- Li2RbCs3Sb2 in Pm: DFT (r2SCAN) threshold energy for strong absorption (10 per micrometer) 2.062 eV, R at 589 nm 32.16 %, n at 589 nm 3.520, k at 589 nm 0.570, n at 193 nm 1.029, k at 193 nm 0.907